Calculated properties

the reaction NH2* → NH* + H* on Ir(111) precovered with 7.8 NH per nm² (1.03 nm² cell) was studied in rev-vdW-DF2 (remark: the layer has a lower arrangement that the search missed; the barrier may be far too high, as the path may not begin at the reactant's lowest pose; the barrier may be too low, as DFT didn't follow the whole path), where its absolute value of the transition-state imaginary frequency, frozen slab equals 805 cm^-1.